Computed values

## UPd2Al3 (P6/mmm, #191)
DFT (PBEsol) results
remark: not the ground state
E_form: -0.5 eV/atom